DFT results

We ran PBEsol on HSE06 geometries on Mg on Al's site next to Y on Al's site in wurtzite AlN in P63mc (charge 0, spin 1/2, about Cs symmetry, nucleus: N with 3 Al at 1.84 to 1.86 Å and 1 Mg at 1.98 Å, 3.09 Å from the atom with the most spin, mean of 2 alike) and found that its isotropic ¹⁴N hyperfine coupling a is 1.13 MHz, its axial ¹⁴N hyperfine coupling b (A∥ = a + 2b) is 2.88 MHz, its quadrupole coupling eQVzz/h of ¹⁴N is -0.30 MHz and its net spin on the atom (in its Voronoi cell) is 0.058 electrons.